Simulation summary

When the reaction O-H* + SiMe2(nBu)(NMe2) → O-SiMe2(nBu)* + HNMe2 (SiMe2(nBu)(NMe2) = butyl(dimethylamino)dimethylsilane) on a-Al2O3 slab with 7.2 surface OH per nm² (2.22 nm² cell, gas at 10 Pa) is calculated with transition-state theory on HSE06-D3(BJ)//r2SCAN+rVV10 (remark: not checked against measurements; one patch of a glass that a learned potential made; the slab has a lower form), the Arrhenius desorption energy E_des of the gaseous product, T = 250 °C is 0.32 eV and the log10 of the first-order rate constant for desorption of the gaseous product in s⁻¹ at 250 °C is 12.4.
When the reaction O-H* + MoCl5 → O-MoCl4* + HCl on amorphous SiO2 with 4.1 OH per nm² (1.45 nm² cell, gas at 10 Pa) is calculated with transition-state theory on rev-vdW-DF2//r2SCAN+rVV10 (remark: not checked against measurements; one patch of a glass that a learned potential made; the slab has a lower form), the Arrhenius desorption energy E_des of the gaseous product, T = 250 °C is 0.23 eV and the log10 of the first-order rate constant for desorption of the gaseous product in s⁻¹ at 250 °C is 12.4.
We ran transition-state theory on r2SCAN+rVV10 on the reaction O-H* + HfCp(OMe)3 → O-Hf(C5H5)(OMe)2* + MeOH (HfCp(OMe)3 = (cyclopentadienyl)trimethoxohafnium) on β-Si3N4(0001) with 6.0 OH and 6.0 NH per nm² (1.50 nm² cell, gas at 10 Pa) (remark: not checked against measurements; the slab has a lower form) and found that its Arrhenius desorption energy E_des of the gaseous product, T = 250 °C is 0.61 eV, its lg(A/s⁻¹), desorption of the gaseous product, T = 250 °C is 17.4 and its log10 of the first-order rate constant for desorption of the gaseous product in s⁻¹ at 250 °C is 11.6.
When the reaction O-H* + Si(nPr)(OMe)3 → O-Si(nPr)(OMe)2* + MeOH (Si(nPr)(OMe)3 = trimethoxy(propyl)silane) on a-HfO2 slab with 6.7 surface OH per nm² (1.19 nm² cell, gas at 10 Pa) is calculated with transition-state theory on rev-vdW-DF2//r2SCAN+rVV10 (remark: not checked against measurements; one patch of a glass that a learned potential made; other bonds change too), the Arrhenius desorption energy E_des of the gaseous product, T = 250 °C is 0.59 eV and the log10 of the first-order rate constant for desorption of the gaseous product in s⁻¹ at 250 °C is 11.8.
We ran transition-state theory on r2SCAN+rVV10 on the reaction [C2H3O2]* + Ru(tmm)(CO)3 → [C2H3O2]Ru(tmm)(CO)2* + CO (Ru(tmm)(CO)3 = tricarbonyl(trimethylenemethane)ruthenium) at a full inhibitor layer of acetic acid (bound by AcOH + OH* → C2H3O2* + H2O; 3.9 per nm²), less one molecule per cell, on a-Ta2O5 slab with 4.7 surface OH per nm² (1.27 nm² cell, gas at 10 Pa) (remark: not checked against measurements; one patch of a glass that a learned potential made; the slab has a lower form; with estimated vibrations) and found that its Arrhenius desorption energy E_des of the gaseous product, T = 250 °C is 0.16 eV, its lg(A/s⁻¹), desorption of the gaseous product, T = 250 °C is 14.3 and its log10 of the first-order rate constant for desorption of the gaseous product in s⁻¹ at 250 °C is 12.8.